Computed values

AlSb(BO<sub>3</sub>)<sub>2</sub> (R-3) / HSE06 / calculated band-gap energy: 4.84 eV